Calculated properties

compound	space group	system	functional	result
MgZn2O3	P-3m1	Mn atom occupying a Zn lattice site (site 2 of 2), on 1 of 16 sublattice sites	B1WC	calculated gap between filled and empty levels 1.606 eV; net spin moment of the cell 5 μB; largest spin moment on one atom 4.512 μB
6H-zinc(II) sulfide	P63mc	Ge atom occupying a S lattice site (site 1 of 3), on 1 of 24 sublattice sites	HSE12s	calculated gap between filled and empty levels 0.000 eV
aluminate sodalite Cd4Al6O12Te	-	neutral native Cd interstitial, supercell of 46 atoms	DD-r2SCANH	calculated gap between filled and empty levels 2.926 eV
Li2GeZrSe4	P2/m	P atom occupying a Se lattice site (next to 2 Ge, 3 Li and 1 Zr), with 25% phosphorus	BEEF-vdW	calculated gap between filled and empty levels 0.000 eV
In2Ga4P3Sb3	P3m1	Al atom occupying a Ga lattice site (next to 3 P and 1 Sb), with 6.25% aluminum	HSE06	calculated gap between filled and empty levels 0.059 eV
Ba5Ta4O15	P-3m1	Cd substituting for Ta (3-fold site), 1 in 4	HSE06	calculated gap between filled and empty levels 2.088 eV; net spin moment of the cell 3 μB; largest spin moment on one atom 0.852 μB
Cd4Hg3Te7	Cm	S atom occupying a Te lattice site (site 1 of 7), on 1 of 21 sublattice sites	mBEEF	calculated gap between filled and empty levels 0.044 eV
RuAl2	Fddd	Mn substituting for Ru, 25% Mn	TASK	calculated gap between filled and empty levels 0.000 eV